formula & case & functional & remark & result \\
\hline
Ca-doped InP (F-43m, 6.1×10²⁰ cm⁻³, 3.12% of In sites substituted) & periodic doping, neutral charge state, lattice vectors held at pristine r2SCAN+rVV10 values, SOC off & TASK on r2SCAN geometries & the same calculation in HSE06 missed its lab check & blue shift of the absorption edge 0.346 eV; hole Drude effective mass 0.604 m₀; ω$_{p}$ (unscreened) 1.18 eV \\
InGaZnO$_{4}$ (R3m) with [W_Zn] = 4.9×10²⁰ cm⁻³ (4% of all Zn sites) & Ga and Zn on distinct layers, neutral supercell dopants, host r2SCAN lattice constants, 3m site symmetry, SOC neglected & LAK on r2SCAN geometries & the same calculation in HSE06 missed its lab check & rigid-band blue shift of the absorption edge of the undoped host at the same electron density 1.119 eV; rigid-band conductivity effective mass of the pure host at the same free-electron density 0.417 m₀; unscreened plasma frequency ħω_p (rigid-band model of the undoped host, same electron density) 1.80 eV \\
I-doped CdTe (F-43m, 4.5×10²⁰ cm⁻³, 3.12% of Te sites substituted) & periodic doping, neutral charge state, lattice vectors held at pristine r2SCAN+rVV10 values, SOC off & TASK on r2SCAN geometries & the same calculation in HSE06 missed its lab check; the sampled k-points may miss some valleys & upward shift of the absorption onset energy (pristine host, same electron density, uniform neutralising background) 0.965 eV; m*$_{e}$,opt of the undoped host at matched carrier density with jellium compensation 0.394 m₀; Drude plasma frequency of the pristine host with the same electron concentration and a uniform compensating background 1.26 eV \\
Cd-doped γ-InSe (space group R3m), 6.25% Cd on the In sublattice, 1.1×10²¹ cm⁻³ & bulk layered crystal, periodic neutral dopants, site beside 3 Se and 1 In (lower half of its layer, along z), undoped r2SCAN+rVV10 lattice, site symmetry 3m, no SOC & TASK on r2SCAN+rVV10 geometries & the same calculation in HSE06 missed its lab check; another form is close in energy, and other methods may prefer it & blue shift of the absorption edge 0.604 eV \\